Simulation summary

GFN1-xTB (tight binding) predicts that CoNiSi4 in P4/mmm (-3.6% biaxial strain in the (001) plane) has an elastic strain energy of 9.466 meV per atom and a half-trace of the in-plane stress tensor (compression negative) of -2.509 GPa.
PET-OMat-S (machine-learned potential) predicts that ScInN2 in P-6m2 (+3.6% uniaxial strain along [0001], other dimensions held) has an elastic strain energy of 11.17 meV per atom and a uniaxial normal stress (compression negative) of 6.383 GPa.
GGA-PBE predicts that ordered Si1.5Sn0.5C in P3m1 ((0001) in-plane biaxial strain of +2.4%, no out-of-plane cell relaxation) has an elastic strain energy of 12.63 meV per atom and a half-trace of the in-plane stress tensor (compression negative) of 5.145 GPa.
GGA-PBE gives RhCo3Si4 in R3 (+0.8% (0001) biaxial strain) an elastic strain energy of 1.589 meV per atom and a half-trace of the in-plane stress tensor (compression negative) of 2.902 GPa.
PET-OMAD-S (machine-learned potential) predicts that Cu2Al2Se3Te in C2 (uniaxially strained by +0.8% along [100]) has an elastic strain energy of 0.258 meV per atom and a uniaxial normal stress (compression negative) of 0.458 GPa.
PET-OMAD-S (machine-learned potential) predicts that Ti6BSi2 in P-62m ((0001) in-plane biaxial strain of +3%, no out-of-plane cell relaxation) has an elastic strain energy of 26.29 meV per atom and a half-trace of the in-plane stress tensor (compression negative) of 9.069 GPa.
GGA-PBE predicts that Pt4Ni2CuAgAl8 in Imm2 (+1% (001) biaxial strain) (remark: doubtful) has an elastic strain energy of 1.062 meV per atom.
PET-OMAD-S (machine-learned potential) gives MgGeN2 in P21/c (+1% (010) biaxial strain) an elastic strain energy of 1.455 meV per atom and a half-trace of the in-plane stress tensor (compression negative) of 1.933 GPa.